| Formula | Case | Functional | Remark | Result |
|---|---|---|---|---|
| clean (110) surface of molybdenum | C atom (in C4H4S; bonded to H and 2 C, and to Mo of the surface; C-C 1.43 to 1.44 Å, C-surface Mo 2.25 Å) of reacted thiophene (rearranged), 0.89 nm⁻² coverage | RPBE ΔSCF on r²SCAN+rVV10 geometries | not checked against measurements; other products may be lower | core-level C 1s binding-energy shift (relative to C bonded to H and 2 C in gaseous thiophene, after adding the adsorbate-free surface's work function) -1.64 eV |
| fluorinated monoclinic HfO2(-111), with 18.3 F per nm² | C atom (bonded to 3 F and C; one of 2 alike) of intact adsorbed hexafluoroacetylacetone (enol), coverage 0.76 per nm² | PBEsol ΔSCF on r²SCAN+rVV10 geometries | not checked against measurements; the surface is metastable, as it has a lower form; a bond of the surface opens | C 1s XPS chemical shift vs. gas-phase Hhfac (reference C bound to 3 F and C, heavy-neighbor distances 1.32, 1.34, 1.35 and 1.54 Å) -0.16 eV |
| amorphous Al₂O₃ with 7.2 OH groups/nm² | C atom (bonded to 3 H and O; one of 4 alike) of intact adsorbed Hf(OMe)4, 0.90 nm⁻² coverage | PBEsol ΔSCF on r²SCAN+rVV10 geometries | not checked against measurements; one small patch, and a learned potential made the glass; the surface is metastable, as it has a lower form; partly dissociated, with a bond stretched by over 18%; a bond of the surface opens | C 1s core-level shift vs. C bonded to 3 H and O in gaseous hafnium tetramethoxide -0.66 eV |
| bare Si(100), with buckled dimers (p(2×2)) | C atom (in C3H9OSi; bonded to 3 H and Si; one of 3 alike) of reacted SiMe3(OMe) (split into C3H9OSi (on Si) and CH3 (on Si)), coverage 0.85 per nm² | HSE06 ΔSCF on r²SCAN+rVV10 geometries | not checked against measurements; other products may be lower | core-level C 1s binding-energy shift (relative to C bonded to 3 H and Si in gaseous SiMe3(OMe)) -0.69 eV |
| bare amorphous InGaZnO4 | C atom (bonded to 3 H and Al; one of 2 alike) of intact adsorbed AlMe2(OiPr), coverage 0.86 per nm² | r²SCAN ΔSCF on r²SCAN+rVV10 geometries | not checked against measurements; one small patch, and a learned potential made the glass | C 1s core-level shift (CLS) referenced to C coordinated by 3 H and Al in the free Al(CH3)2(OiPr) molecule -0.83 eV; initial-state part of the C 1s shift (relative to C bonded to 3 H and Al in gaseous AlMe2(OiPr)) 0.07 eV; final-state (screening) part of the C 1s shift (relative to C bonded to 3 H and Al in gaseous AlMe2(OiPr)) -0.90 eV |
| amorphous SiO₂ with 4.1 OH groups/nm² | C atom (in C2H2; bonded to H and C, and to Si of the surface) of reacted C2H2 (inserted into a surface Si-O bond), 0.69 nm⁻² coverage | HSE06 ΔSCF on r²SCAN+rVV10 geometries | not checked against measurements; one small patch, and a learned potential made the glass; the surface is metastable, as it has a lower form; other products may be lower | C 1s CLS vs. gaseous C₂H₂ (C site bonded to H and C) -1.40 eV |
| pristine RuAl (110) facet | C atom (bonded to H and 2 C, and to Ru of the surface; one of 2 alike) of intact adsorbed CoCp2, 1.00 nm⁻² coverage | PBEsol ΔSCF on r²SCAN+rVV10 geometries | not checked against measurements; partly dissociated, with a bond stretched by over 18%; at best metastable, as a reacted form is lower | C 1s chemical shift from carbon bonded to 4 H in the free CH₄ molecule, vacuum-referenced by adding the adsorbate-free surface's work function -1.96 eV |
| clean (110) surface of tungsten | C atom (bonded to H and 2 C, and to 2 W of the surface) of intact adsorbed Ru(EtCp)2, 0.88 nm⁻² coverage | RPBE ΔSCF on r²SCAN+rVV10 geometries | not checked against measurements; partly dissociated, with a bond stretched by over 18% | C 1s binding energy shift relative to C bonded to H, 2 C and Ru in gas-phase Ru(EtCp)2 (1.43, 1.43 and 2.18 Å from its heavy neighbors), with the adsorbate-free surface's work function added -0.31 eV |
| hydrogen-passivated Si₀.₅Ge₀.₅(100)-2×1 surface (one H on each dimer atom) | C atom (in C2H6Ga; bonded to 3 H and Ga; one of 2 alike) of reacted GaMe3 (split into C2H6Ga (on Ge) and CH3 (on Si)), 0.82 nm⁻² coverage | PBEsol ΔSCF on r²SCAN+rVV10 geometries | not checked against measurements; one random arrangement of the alloy; other products may be lower | ΔEB(C 1s) relative to gas-phase TMGa (C bound to 3 H and Ga) -0.97 eV |
| hydroxylated hexagonal La₂O₃(0001) with a surface OH concentration of 10.0 × 10¹⁴ cm⁻² | C atom (in C2H5S; bonded to 2 H, C and S) of the adsorbed product of the step OH* + EtSH → SEt* + H2O, 0.83 nm⁻² coverage | r²SCAN ΔSCF on r²SCAN+rVV10 geometries | not checked against measurements; one of several forms of this termination; the surface is metastable, as it has a lower form; the product may have lower forms; a little less sure, as it converged slowly | core-level C 1s binding-energy shift (relative to C bonded to 2 H, C and S in gaseous EtSH) -2.23 eV; final-state (screening) part of the C 1s shift (relative to C bonded to 2 H, C and S in gaseous EtSH) -1.46 eV |
| pristine TiN (100) facet | C atom (bonded to H and 2 C, and to Ti of the surface) of intact adsorbed CoCp(CO)2, 0.86 nm⁻² coverage | PBEsol ΔSCF on r²SCAN+rVV10 geometries | not checked against measurements; partly dissociated, with a bond stretched by over 18% | core-level C 1s binding-energy shift (relative to C bonded to H, 2 C and Co in gaseous CoCp(CO)2, after adding the adsorbate-free surface's work function) -4.06 eV |
| bare Ru(0001) | C atom (in CH3N; bonded to 3 H and N) of the adsorbed product of the step NMe2* → NMe* + CH3* (earlier: NMe2 is adsorbed alone), coverage 0.99 per nm² | r²SCAN ΔSCF on r²SCAN+rVV10 geometries | not checked against measurements; the product may have lower forms | core-level C 1s binding-energy shift (relative to C bonded to 3 H and N in gaseous HNMe2, after adding the adsorbate-free surface's work function) -1.19 eV; initial-state part of the C 1s shift (relative to C bonded to 3 H and N in gaseous HNMe2, after adding the adsorbate-free surface's work function) 1.51 eV; final-state (screening) part of the C 1s shift (relative to C bonded to 3 H and N in gaseous HNMe2, after adding the adsorbate-free surface's work function) -2.70 eV |